Calculations on Mg at the Σ5 (310)[001] symmetric tilt grain boundary in bcc Mo (one solute atom per 0.78 nm²) with DFT-r2SCAN (remark: this method missed its lab check) yield a segregation energy at the most stable site, relative to a substitutional site in bulk Mo (negative = favorable segregation) of -0.23 eV.
With DFT-r2SCAN, we obtain for Al at the Mo(001)/TiN(001) coincidence interface (solute on the most compressed Mo site, one per 0.79 nm², 8:9 cell match, 45° rotation, TiN strain -0.7% and -0.7%) (remark: not checked against measurements; an idealized interface, with no sites tried inside the TiN) an E_seg relative to a substitutional site in bulk Mo (negative if bound) of 0.14 eV.